DFT results

Crystal  Symmetry  Case  Method  Result
Fe$_4$Zn$_3$  I4/mmm  -  BEEF-vdW  DOS near E$_F$ (about ±0.2 eV) 0.780 states/eV per atom; near-E$_F$ spin polarization -13.12 %; largest on-site spin moment 2.211 μB
MgZrSe$_2$(11$\bar{2}$0) surface  P6$_3$/mmc  9.3-Å-thick slab  SevenNet-l3i5+D3(BJ) (machine-learned potential)  surface formation energy 1.10 J/m²